Ga2CO in P3m1, #156, (11-20) face, 5.0 Å film by GGA-PBEsol -> surface energy per unit area 1.4 J/m2
Fe2CoMn in P4/mmm, #123, (110) face, 7.8 Å film by PET-OMat-S (machine-learned potential) -> surface energy per unit area 2.4 J/m2
WGeSi in C2/m, (001) surface, 12.2 Å film by GGA-PBE -> surface energy per unit area 1.3 J/m2
GeSiO4 in Cmmm, (010) surface, 12.3 Å film by GGA-PBEsol -> surface energy per unit area 1.1 J/m2